First-principles data

- L12 TiIr3 (Pm-3m), -2% biaxial strain in the (111) plane: MACE-MPA-0 (machine-learned potential) energy difference ΔE with respect to the unstrained lattice 26.16 meV per atom, average in-plane stress (tensile positive) -15.10 GPa
- Ge (germanium) (P4_32_12), +3% biaxial strain in the (001) plane, other dimensions held: LAK energy difference ΔE with respect to the unstrained lattice 18.83 meV per atom, average in-plane stress (tensile positive) 4.153 GPa
- ordered Ba0.75Sr0.25HfO3 (Amm2), +1.2% biaxial strain in the (001) plane: DFT-PBEsol energy difference ΔE with respect to the unstrained lattice 3.805 meV per atom, average in-plane stress (tensile positive) 3.521 GPa
- MgTe (R3m), +1% biaxial strain in the (0001) plane, other dimensions held: DFT-PBEsol energy difference ΔE with respect to the unstrained lattice 1.693 meV per atom, average in-plane stress (tensile positive) 0.798 GPa